Calculated properties

compound	case	theory	distance between the Hf and I atoms of the bond being broken [angstrom]	Mayer bond order of the scissile hafnium–iodine bond	r(Si–I) for the bond being formed [angstrom]	BO_Mayer(Si–I) of the forming bond
first-order saddle point along the gas-phase abstraction path from HfI4 + SiCl3 to HfI3 + SiCl3I	on the doublet potential energy surface	ωB97X-D3(BJ)	2.68	1.03	2.64	0.70